DFT results

When the reaction Ru(tmm)(CO)3* → Ru(tmm)(CO)2* + CO* on Ru(0001) (tmm: trimethylenemethane) is calculated with optB88-vdW//rev-vdW-DF2 (remark: this method puts whole depositions too far uphill), the surface reaction energy ΔE, each adsorbate in its own cell is -0.86 eV.
We ran ωB97X-D3(BJ) on gaseous FeF2 (name: iron difluoride) and found that its E<sub>ZPE</sub> is 0.101 eV.